DFT results

tetragonal SnCeO4 [P4/mmm] by DFT-PBEsol => ΔH_mix relative to CeO2 (Fm-3m) and SnO2 (Fm-3m) 124.7 meV/atom